Calculated properties

titanium(II) bromide, 2D form, -1.2% uniaxial strain along a shortest lattice vector
functional: DFT-LDA
hole mass (harmonic mean over directions): 1.717 m_e

BaSrZr2O6 (#123)
functional: DFT-LDA
remark: doubtful
hole mass (harmonic mean over directions): 1.169 m_e

MgZn5O6 (#156)
functional: GGA-PBEsol
remark: doubtful: the differences between the cells may be largely numerical noise or rounding
hole mass (harmonic mean over directions): 0.578 m_e

ordered Sn0.1Si0.4Ge0.5 (#82), +0.8% uniaxial strain along [001]
functional: GFN1-xTB (tight binding)
hole mass (harmonic mean over directions): 0.166 m_e
energy relative to the unstrained cell: 0.346 meV/atom
uniaxial stress, positive in tension: 0.580 GPa

MoSeTe (#187), +2.25% biaxial strain in the (0001) plane, other dimensions held
functional: GGA-PBEsol
remark: doubtful: the gap is so narrow that the bands may be inverted
hole mass (harmonic mean over directions): 0.854 m_e

SnCdZn4O6 (#146)
functional: DFT-LDA
hole mass (harmonic mean over directions): 0.645 m_e

Cu4In3GaO8 (#10)
functional: DFT-LDA
remark: doubtful
hole mass (harmonic mean over directions): 2.827 m_e

Li8S3O (#221), +2.25% biaxial strain in the (001) plane
functional: PBEsol+D3(BJ)
remark: doubtful
hole mass (harmonic mean over directions): 0.740 m_e